Simulation summary

WC predicts that trigonal AgLiCu₂Te₂ in #164 has an E_form of -0.14 eV per atom.

PET-OMat-S+D3(BJ) (machine-learned potential) predicts that orthorhombic CaHfO₂Se in #38 (under 10 GPa pressure) has a cell volume per atom of 16.4 Å³/atom.

HSE06@PBE gives monoclinic Mg₂CdCaO₄ in #8 a calculated smallest valence-to-conduction band gap at the same k-point of 3.384 eV.

DFT-LDA predicts that monoclinic AgMgBO₃ in #15 (in the unit cell of NaMgBO₃) has an average electron effective mass of 0.36 m₀.